First-principles data

Task: estimate the RPBE//rev-vdW-DF2 result for the reaction Ir(EtCp)(cod)(g) + 15/2 N2H4(g) → Ir(s) + 15 HCN(g) + 18 H2(g) (cod: 1,5-cyclooctadiene) (remark: this method missed its lab check, putting depositions too far uphill).
Answer: electronic reaction energy 15.23 eV, reaction free energy with each gas at 1 bar (200 °C) -6.39 eV, reaction free energy with each gas at 1 bar (300 °C) -9.86 eV and reaction free energy with each gas at 1 bar (400 °C) -13.39 eV

Q: What does r2SCAN+rVV10//rev-vdW-DF2 give for the reaction Ru(acac)3(g) + 3/2 Al(CH3)3(g) → Ru(s) + 3/2 Al(acac)(CH3)2(g) + 15/4 C2H4(g) + 3/2 CO2(g) (acac: acetylacetonate) (remark: this method missed its lab check, putting depositions too far uphill)?
A: The electronic reaction energy is -0.83 eV, the reaction free energy with each gas at 1 bar (200 °C) is -4.02 eV, the reaction free energy with each gas at 1 bar (300 °C) is -4.63 eV and the reaction free energy with each gas at 1 bar (400 °C) is -5.23 eV.

Task: estimate the r2SCAN+rVV10//rev-vdW-DF2 result for the reaction MoO2I2(g) + H2O(g) → Mo(s) + 3/2 O2(g) + 2 HI(g) (remark: this method missed its lab check, putting depositions too far uphill).
Answer: electronic reaction energy 7.86 eV, reaction free energy with each gas at 1 bar (200 °C) 6.71 eV, reaction free energy with each gas at 1 bar (300 °C) 6.53 eV and reaction free energy with each gas at 1 bar (400 °C) 6.34 eV

Q: What does r2SCAN+rVV10//rev-vdW-DF2 give for the balanced reaction RhF6(g) + 3 CH3CH(CH3)OH(g) ⟶ Rh(s) + 6 HF(g) + 3 CH3C(CH3)O(g) (remark: this method missed its lab check, putting depositions too far uphill)?
A: The electronic reaction energy is -4.73 eV, the reaction free energy with each gas at 1 bar (200 °C) is -8.76 eV, the reaction free energy with each gas at 1 bar (300 °C) is -9.52 eV and the reaction free energy with each gas at 1 bar (400 °C) is -10.29 eV.